Computed values

Nb4AuIn [Cmmm] | r2SCAN | absorptive part of the interband relative permittivity at 0.5 eV 53 | absorptive part of the interband relative permittivity at 0.75 eV 59 | absorptive part of the interband relative permittivity at 1 eV 38 | absorptive part of the interband relative permittivity at 1.25 eV 28 | absorptive part of the interband relative permittivity at 1.5 eV 30 | absorptive part of the interband relative permittivity at 2 eV 22
Y3PdTe2 [C2/m, monoclinic] | r2SCAN+rVV10 | absorptive part of the interband relative permittivity at 0.5 eV 54 | absorptive part of the interband relative permittivity at 0.75 eV 29 | absorptive part of the interband relative permittivity at 1 eV 15 | absorptive part of the interband relative permittivity at 1.25 eV 7.8 | absorptive part of the interband relative permittivity at 1.5 eV 5.0 | absorptive part of the interband relative permittivity at 2 eV 5.3